Simulation summary

Calculations on an In atom (bonded to 6 O at 2.13 to 2.29 Å) in amorphous In-Ga oxide (In:Ga = 2:1) (defect-free, quenched sample 6) with r2SCAN with semicore states (remark: such values missed their lab check, which had only other elements; a learned potential made the glass) yield a quadrupole coupling constant C_Q of ¹¹⁵In of -109 MHz.

With HISS + one-dimensional multiphonon theory with HSE06 coupling, we obtain for the Ba_Hf-Ta_Hf complex in monoclinic hafnium dioxide (P21/c, no. 14) (M_tot = 1 μ_B at q = +2, M_tot = 0 μ_B at q = +1) (remark: the host also self-traps holes; such values missed their lab check badly, and real capture can be far faster) a direct multiphonon hole capture cross-section at 300 K, charge state +1 of 1.1e-16 cm².